According to LAK on r2SCAN geometries, an O atom (bonded to 3 Ga; 3.50 Å from the defect) at interstitial H (charge +1; as a hydroxyl; nearest metals Ga at 2.4 Å, Zn at 2.6 Å, Ga at 2.6 Å, Zn at 3.1 Å and Ga at 3.1 Å) in amorphous Ga-Zn mixed oxide with a molar Ga-to-Zn ratio of 5:1 (remark: such values missed their lab check; a learned potential made the glass; includes a lasting rearrangement of the glass) has a ¹⁷O NMR quadrupolar coupling parameter C_Q of 5.39 MHz.
According to LAK on r2SCAN geometries, an O atom (bonded to 3 Ga; 3.80 Å from the defect) at an O vacancy with two H 3.9 and 4.1 Å away (charge 0; as two H on metals; the missing O was bonded to 3 Ga; the metals nearest to the vacant site are Ga at 2.1 Å, Ga at 2.1 Å, Ga at 2.8 Å, Ga at 2.9 Å and Ga at 2.9 Å) in amorphous In-Ga mixed oxide with a molar In-to-Ga ratio of 1:5 (remark: such values missed their lab check; a learned potential made the glass; includes a lasting rearrangement of the glass) has a ¹⁷O NMR quadrupolar coupling parameter C_Q of 5.64 MHz.
At the LAK on r2SCAN geometries level, an O atom (bonded to 3 Ga; 2.92 Å from the defect) at an O vacancy holding one H (charge +1; as H on metal; the missing O was bonded to 2 Ga and 1 Zn; nearest metals Ga at 1.8 Å, Zn at 2.1 Å, Ga at 2.7 Å, Ga at 3.6 Å and Ga at 3.6 Å) in amorphous Ga-Zn mixed oxide with a molar Ga-to-Zn ratio of 2:1 (remark: such values missed their lab check; a learned potential made the glass) shows a ¹⁷O NMR quadrupolar coupling parameter C_Q of 5.59 MHz.
According to LAK on r2SCAN geometries, an O atom (bonded to 2 In, 1 Ga and 1 Zn; to 2 In and 1 Ga without the defect; 2.81 Å from the defect) at an O vacancy with one H 6.8 Å away (charge +1; as H on metal; the missing O was bonded to 2 In, 1 Ga and 1 Zn; the metals nearest to the vacant site are Zn at 1.9 Å, In at 1.9 Å, Ga at 2.3 Å, In at 2.5 Å and In at 3.4 Å) in amorphous oxide with a metal composition of In:Ga:Zn = 3:2:1 (remark: such values missed their lab check; a learned potential made the glass; includes a lasting rearrangement of the glass) has a ¹⁷O NMR quadrupolar coupling parameter C_Q of -2.80 MHz.
According to r2SCAN, an O atom (bonded to 1 In and 2 Ga; 2.93 Å from the defect) at interstitial H (charge -1; as H on metal; nearest metals Ga at 1.5 Å, Ga at 2.4 Å, Ga at 2.8 Å, Ga at 3.1 Å and Ga at 3.3 Å) in amorphous oxide with a metal composition of In:Ga:Zn = 2:3:1 (remark: such values missed their lab check; a learned potential made the glass; usually not the lowest form at this charge; includes a lasting rearrangement of the glass) has a ¹⁷O NMR quadrupolar coupling parameter C_Q of 4.20 MHz and a quadrupolar asymmetry of 0.67.
At the LAK on r2SCAN geometries level, an O atom (bonded to 1 In, 2 Ga and 1 Zn at 1.95 to 2.33 Å) in amorphous oxide with a metal composition of In:Ga:Zn = 1:4:1 (sample 7, generated by quenching, no defect introduced) (remark: such values missed their lab check; a learned potential made the glass) shows a ¹⁷O NMR quadrupolar coupling parameter C_Q of 1.45 MHz.
According to HSE06 on r2SCAN geometries, an O atom (bonded to 3 In and 1 Ga; 3.11 Å from the defect) at interstitial H (charge +1; as a hydroxyl; nearest metals In at 2.5 Å, In at 2.6 Å, In at 2.8 Å, Ga at 2.8 Å and In at 3.1 Å) in amorphous In-Ga mixed oxide with a molar In-to-Ga ratio of 2:1 (remark: such values missed their lab check; a learned potential made the glass) has a ¹⁷O NMR quadrupolar coupling parameter C_Q of 4.45 MHz.
At the LAK on r2SCAN geometries level, an O atom (bonded to 1 In and 2 Ga; 3.41 Å from the defect) at interstitial H (charge -1; as a hydroxyl; nearest metals Ga at 2.4 Å, Ga at 2.6 Å, In at 2.6 Å, Ga at 2.7 Å and In at 3.0 Å) in amorphous In-Ga mixed oxide with a molar In-to-Ga ratio of 1:2 (remark: such values missed their lab check; a learned potential made the glass; metals trap two of the electrons, and in HSE06 such forms are almost never as stable as charge +1) shows a ¹⁷O NMR quadrupolar coupling parameter C_Q of 2.19 MHz.
At the LAK on r2SCAN geometries level, an O atom (bonded to 4 Zn at 1.94 to 2.01 Å) in amorphous Ga-Zn mixed oxide with a molar Ga-to-Zn ratio of 1:5 (sample 6, generated by quenching, no defect introduced) (remark: such values missed their lab check; a learned potential made the glass) shows a ¹⁷O NMR quadrupolar coupling parameter C_Q of -1.74 MHz.
At the LAK on r2SCAN geometries level, an O atom (bonded to 2 Ga and 1 Zn; 3.49 Å from the defect) at interstitial H (charge -1; as H on metal; nearest metals Zn at 1.7 Å, Zn at 1.8 Å, Ga at 3.0 Å, Ga at 3.1 Å and Ga at 3.1 Å) in amorphous Ga-Zn mixed oxide with a molar Ga-to-Zn ratio of 1:1 (remark: such values missed their lab check; a learned potential made the glass; usually not the lowest form at this charge) shows a ¹⁷O NMR quadrupolar coupling parameter C_Q of 4.98 MHz.
According to r2SCAN, an O atom (bonded to 1 In, 1 Ga and 1 Zn; 2.93 Å from the defect) at an O vacancy holding one H (charge -1; as H on metal; the missing O was bonded to 2 In, 1 Ga and 1 Zn; nearest metals In at 1.8 Å, In at 2.2 Å, Ga at 2.4 Å, Zn at 2.8 Å and Zn at 3.4 Å) in amorphous In-Ga-Zn oxide (In:Ga:Zn = 2:1:3) (remark: such values missed their lab check; a learned potential made the glass; it may ionize in a larger cell; metals trap two of the electrons, and in HSE06 such forms are almost never as stable as charge +1; includes a lasting rearrangement of the glass) has a ¹⁷O NMR quadrupolar coupling parameter C_Q of 4.65 MHz and a quadrupolar asymmetry of 0.11.
According to HSE06 on r2SCAN geometries, an O atom (bonded to 1 In, 1 Ga and 1 Zn; 3.67 Å from the defect) at interstitial H (charge +1; as a hydroxyl; nearest metals Ga at 2.4 Å, Zn at 2.6 Å, In at 2.7 Å, Ga at 3.2 Å and Zn at 3.3 Å) in low-density a-InGaZnO4 model with ρ = 4.75 g·cm⁻³ (remark: such values missed their lab check; a learned potential made the glass; includes a lasting rearrangement of the glass) has a ¹⁷O NMR quadrupolar coupling parameter C_Q of 4.62 MHz.
According to HSE06 on r2SCAN geometries, an O atom (bonded to 3 In and 1 Zn; 3.78 Å from the defect) at an O vacancy holding one H (charge -1; as H on metal; the missing O was bonded to 3 In and 1 Zn; nearest metals In at 2.2 Å, In at 2.2 Å, Zn at 2.3 Å, In at 2.3 Å and In at 3.1 Å) in amorphous In-Zn mixed oxide with a molar In-to-Zn ratio of 1:2 (remark: such values missed their lab check; a learned potential made the glass; it may ionize in a larger cell; metals trap two of the electrons, and in HSE06 such forms are almost never as stable as charge +1) has a ¹⁷O NMR quadrupolar coupling parameter C_Q of 3.70 MHz.
According to r2SCAN, an O atom (bonded to 2 In and 2 Ga; 3.87 Å from the defect) at interstitial H (charge +1; as a hydroxyl; nearest metals Ga at 2.4 Å, Ga at 2.4 Å, In at 2.8 Å, In at 2.9 Å and Ga at 3.0 Å) in amorphous In-Ga mixed oxide with a molar In-to-Ga ratio of 1:1 (remark: such values missed their lab check; a learned potential made the glass; includes a lasting rearrangement of the glass) has a ¹⁷O NMR quadrupolar coupling parameter C_Q of -1.97 MHz and a quadrupolar asymmetry of 0.48.
At the r2SCAN with semicore states level, an O atom (bonded to 3 In at 2.09 to 2.28 Å) in amorphous oxide with a metal composition of In:Ga:Zn = 1:3:6 (sample 8, generated by quenching, no defect introduced) (remark: such values missed their lab check; a learned potential made the glass) shows a ¹⁷O NMR quadrupolar coupling parameter C_Q of 5.33 MHz.
According to HSE06 on r2SCAN geometries, an O atom (bonded to 3 In and 1 Zn; 3.36 Å from the defect) at an O vacancy holding one H (charge -1; as H on metal; the missing O was bonded to 3 In; nearest metals In at 1.9 Å, In at 2.0 Å, In at 3.4 Å, In at 3.5 Å and Zn at 3.5 Å) in amorphous In-Zn mixed oxide with a molar In-to-Zn ratio of 5:1 (remark: such values missed their lab check; a learned potential made the glass; it may ionize in a larger cell; metals trap two of the electrons, and in HSE06 such forms are almost never as stable as charge +1) has a ¹⁷O NMR quadrupolar coupling parameter C_Q of 2.53 MHz.
According to HSE06 on r2SCAN geometries, an O atom (bonded to 2 Ga and 1 Zn; 2.89 Å from the defect) at interstitial H (charge -1; as a hydroxyl; nearest metals Ga at 2.4 Å, Zn at 2.5 Å, Zn at 2.5 Å, Zn at 2.7 Å and Zn at 2.7 Å) in amorphous Ga-Zn mixed oxide with a molar Ga-to-Zn ratio of 1:2 (remark: such values missed their lab check; a learned potential made the glass; metals trap two of the electrons, and in HSE06 such forms are almost never as stable as charge +1; includes a lasting rearrangement of the glass) has a ¹⁷O NMR quadrupolar coupling parameter C_Q of 2.66 MHz.
At the LAK on r2SCAN geometries level, an O atom (bonded to 1 In and 2 Zn at 1.91 to 2.14 Å) in amorphous In-Zn oxide (In:Zn = 2:1) (defect-free, quenched sample 3) (remark: such values missed their lab check; a learned potential made the glass) shows a ¹⁷O NMR quadrupolar coupling parameter C_Q of 2.22 MHz.
According to HSE06 on r2SCAN geometries, an O atom (bonded to 1 In, 1 Ga and 3 Zn; 3.64 Å from the defect) at interstitial H (charge -1; as a hydroxyl; nearest metals Zn at 2.3 Å, Zn at 2.4 Å, Zn at 2.6 Å, Ga at 2.8 Å and Ga at 3.5 Å) in amorphous oxide with a metal composition of In:Ga:Zn = 1:2:1 (remark: such values missed their lab check; a learned potential made the glass; metals trap two of the electrons, and in HSE06 such forms are almost never as stable as charge +1; includes a lasting rearrangement of the glass) has a ¹⁷O NMR quadrupolar coupling parameter C_Q of -1.35 MHz.
According to r2SCAN, an O atom (bonded to 3 In; 2.57 Å from the defect) at interstitial H (charge -1; as a hydroxyl; nearest metals In at 2.4 Å, In at 2.5 Å, Zn at 2.6 Å, Zn at 2.8 Å and In at 3.0 Å) in amorphous In-Zn mixed oxide with a molar In-to-Zn ratio of 1:3 (remark: such values missed their lab check; a learned potential made the glass; it may ionize in a larger cell; metals trap two of the electrons, and in HSE06 such forms are almost never as stable as charge +1) has a ¹⁷O NMR quadrupolar coupling parameter C_Q of 4.21 MHz and a quadrupolar asymmetry of 0.81.
At the LAK on r2SCAN geometries level, an O atom (bonded to 2 In and 1 Ga; 2.98 Å from the defect) at an O vacancy holding one H (charge +1; as H on metal; the missing O was bonded to 3 In and 1 Zn; nearest metals In at 1.8 Å, Zn at 2.0 Å, In at 2.2 Å, Ga at 3.5 Å and Zn at 3.7 Å) in amorphous oxide with a metal composition of In:Ga:Zn = 2:1:2 (remark: such values missed their lab check; a learned potential made the glass; includes a lasting rearrangement of the glass) shows a ¹⁷O NMR quadrupolar coupling parameter C_Q of 4.50 MHz.
According to LAK on r2SCAN geometries, an O atom (bonded to 2 In and 1 Ga at 1.90 to 2.07 Å) in amorphous oxide with a metal composition of In:Ga:Zn = 2:1:1 (sample 8, generated by quenching, no defect introduced) (remark: such values missed their lab check; a learned potential made the glass) has a ¹⁷O NMR quadrupolar coupling parameter C_Q of 4.23 MHz.